DFT results

* the gas-phase dissociative ionization e⁻ + HfCl4(OMe2) → HfCl3(OMe2) + Cl⁺ + 2 e⁻: ωB97M-V//ωB97X-D3(BJ) (remark: not checked against measurements) thermochemical threshold energy at 0 K 18.11 eV